When Pt₂PdNiSi₄ [No. 6] is calculated with DFT (r2SCAN), the N(E) within ~0.4 eV of E_F is 0.259 states/eV per atom. We ran DFT-PBE on a Ru_Ga center in B2 CoGa [No. 221] (1 out of 16) and found that its N(E) within ~0.4 eV of E_F is 0.667 states/eV per atom, its near-E_F spin polarization is 8.50 %, its total spin magnetic moment of the cell is 8.3 μB and its largest atomic spin magnetic moment is 1.546 μB.